Calculated properties

compound	space group	case	functional	remark	result	measured
Sr₂Ti₆O₁₁N₂	No. 12	-	r2SCANh	-	net spin moment 0.00 μB/atom	-
A-site-ordered perovskite NdCu₃Fe₄O₁₂	-	-	r2SCAN+U with independent particles and r2SCAN+U's gap	-	variation of the optical absorption onset with polarisation 0.00 eV; IPA optical dielectric constant 10.77; absorption coefficient at 589 nm 24.96 per μm; theoretical maximum solar cell efficiency for a film 30 nm thick 20.9 %	-
Ag₂Se	No. 62	(012) face	r2SCAN+rVV10	perhaps lowered by a distortion	surface energy σ 0.63 J m-2	-
AlHf4N3	P63/mmc	wavelength: 555, thickness: 200	PBEsol, from the optical spectrum	-	plasma frequency of the conduction electrons 2.88 eV	-
CaS	No. 216	-	r2SCAN	-	volumetric mass density 1.93 g/cm^3; cohesive energy (E_coh) 4.66 eV atom⁻¹	CaS (Fm-3m): cohesive energy = 925 kJ/mol, or 4.79 eV per atom (heats of formation); CaS (oldhamite, Fm-3m): density = 2.58 g/cm³ (298 K)
PdSbAs	No. 198	(201) face	r2SCAN	-	surface energy σ 0.95 J m-2	-
PdTe5	P2/m	(001) surface	r2SCAN	-	workfunction 4.59 eV	-
CaAg₂SiSe₄	No. 23	-	r2SCAN+rVV10, harmonic	-	minimum r2SCAN phonon frequency at cell-doubling zone-boundary points (negative if imaginary) -38 cm^-1; highest q = 0 phonon frequency from the analytic part of the r2SCAN dynamical matrix 412 cm^-1; r2SCAN frequency of the lowest optical mode at Γ (negative values denote imaginary frequencies) 37 cm^-1; highest frequency in the r²SCAN phonon dispersion 430 cm^-1; largest-magnitude imaginary frequency in the r2SCAN phonon spectrum (shown as negative, 0 if none) -38 cm^-1	-
Y₆Cu₁₁O₂₄	No. 2	-	Boltzmann equation in r2SCAN+U	-	κ_C/(κ_P + κ_C) at room temperature (r2SCAN+U phonon BTE) 4.31 %; r2SCAN+U BTE mode-averaged phonon linewidth normalized by frequency at room temperature 0.94 %	-
MgPd5Te	P4/mmm	(100) surface	PBEsol	-	surface energy σ 1.41 J m-2	-
LaTh₃N₄	No. 65	-	r2SCAN	-	compression modulus 170 GPa	-
ZnGeAsP	No. 24	-	r2SCANh	-	static relative permittivity 12.4	-
Y₂AuSn	No. 225	-	r2SCAN+rVV10	-	mean atomic volume 24.6 Å3/atom	-
EuIrSi₃	No. 107	(103) face	r2SCAN	-	surface energy σ 1.48 J m-2	-
Y₈Ge₅Sb	No. 82	-	r2SCAN	-	mean atomic volume 25.3 Å3/atom	-
Zr6ZnO	P-1	-	r2SCAN	-	mean atomic volume 19.6 Å3/atom	-
Sr₂SnO₄	No. 138	-	r2SCAN, without spin-orbit coupling, over all directions	-	m_e* 0.41 m_e	-
Y₂SiTe	No. 166	-	Boltzmann equation in r2SCAN+rVV10	-	coherence fraction κ_C/(κ_P + κ_C) at room temperature from r2SCAN BTE calculations 0.37 %; average frequency-normalised phonon linewidth at room temperature (Boltzmann transport, r2SCAN) 0.46 %	-
Pr₂O₂(CO₃)	No. 42	-	r2SCAN	-	formation enthalpy -2.91 eV atom⁻¹	-
LaTaON₂	No. 69	(001) face	r2SCAN	-	surface energy σ 1.53 J m-2	-
ScNiSi	No. 62	-	isotropic Eliashberg theory in r2SCAN	-	r2SCAN superconducting transition temperature from isotropic Eliashberg theory including any spin-orbit correction 0.1 K	-
Y2Ag3	I4/mmm	-	r2SCAN	-	mean atomic volume 22.3 Å3/atom	-
SrGaAsO	No. 186	wavelength: 589	HSE06 with independent particles	-	linear absorption coefficient at a wavelength of 589 nm from HSE06 hybrid-functional bands 0 per μm; HSE06 high-frequency dielectric constant in the independent-particle approximation 6.41	-
gurimite (Ba₃V₂O₈)	-	-	r2SCAN+rVV10	-	formation enthalpy -3.20 eV atom⁻¹	-